Simulation summary

With r2SCAN, we obtain for Li5PS (P4/mmm) a lowest optical phonon frequency at Γ (imaginary shown as negative) of 161.6 cm⁻¹, an average high-frequency dielectric constant of 5.191, a polarization-averaged long-wavelength refractive index of 2.279 and an extraordinary minus ordinary refractive index of -0.019.
Calculations on rubidium hexafluorobromate (RbBrF6) (R-3m) with PET-OMat-S (machine-learned potential) yield a lowest optical phonon frequency at Γ (imaginary shown as negative) of -42.60 cm⁻¹.
Calculations on MgCd3S4 (P-43m) with PBEsol yield a lowest optical phonon frequency at Γ (imaginary shown as negative) of 52.88 cm⁻¹.
Calculations on Hf3Si5 (P-62m) with HSE06 yield a lowest optical phonon frequency at Γ (imaginary shown as negative) of 88.07 cm⁻¹.
With HSE06, we obtain for tungsten diarsenide (WAs2) (P63/mmc) a lowest optical phonon frequency at Γ (imaginary shown as negative) of 54.37 cm⁻¹.
Calculations on NiAuCu2 (R3m) with EAM (force field) yield a lowest optical phonon frequency at Γ (imaginary shown as negative) of 51.74 cm⁻¹.
With SevenNet-l3i5 (machine-learned potential), we obtain for intermetallic NiPt (R-3m) a lowest optical phonon frequency at Γ (imaginary shown as negative) of 31.07 cm⁻¹.
Calculations on PdSbAs (Pmn21) (under biaxial strain of +0.8% in the (001) plane) with r2SCAN yield a lowest optical phonon frequency at Γ (imaginary shown as negative) of 83.74 cm⁻¹.
Calculations on HfPtSe3Te (P3m1) with HSE06+D3(BJ) yield a lowest optical phonon frequency at Γ (imaginary shown as negative) of 31.46 cm⁻¹.
Calculations on Cs2HSeI (P21/m) with PBEsol yield a lowest optical phonon frequency at Γ (imaginary shown as negative) of 19.31 cm⁻¹, an average high-frequency dielectric constant of 3.026 and a polarization-averaged long-wavelength refractive index of 1.740.
Calculations on the tungsten aluminum oxide WAlO4 (C2/m) (+3% [100]/[010] shear strain) with PBEsol yield a lowest optical phonon frequency at Γ (imaginary shown as negative) of 154.7 cm⁻¹.
With r2SCAN, we obtain for aluminum selenide (Al2Se3) (R-3c) (cell parameters taken from Cr2Se3) a lowest optical phonon frequency at Γ (imaginary shown as negative) of 117.0 cm⁻¹.
With HSE06, we obtain for intermetallic CoNiCu (I4mm) a lowest optical phonon frequency at Γ (imaginary shown as negative) of 144.2 cm⁻¹.
Calculations on BaLa2O2 (I4/mmm) with HISS yield a lowest optical phonon frequency at Γ (imaginary shown as negative) of 17.93 cm⁻¹.
Calculations on the lanthanum yttrium phosphide LaYP2 (P4/mmm) with PBEsol yield a lowest optical phonon frequency at Γ (imaginary shown as negative) of 100.8 cm⁻¹.
With r2SCAN, we obtain for Al2InGaAsSb3 (Amm2) a lowest optical phonon frequency at Γ (imaginary shown as negative) of 36.17 cm⁻¹.